First-principles data

We ran HSE on the Ba_Hf–Lu_Hf center in monoclinic HfO2 and found that its metastable transition level ε(2-/3-) measured from the VBM is 1.89 eV and its metastable transition level ε(2-/3-) measured down from the CBM is 3.80 eV.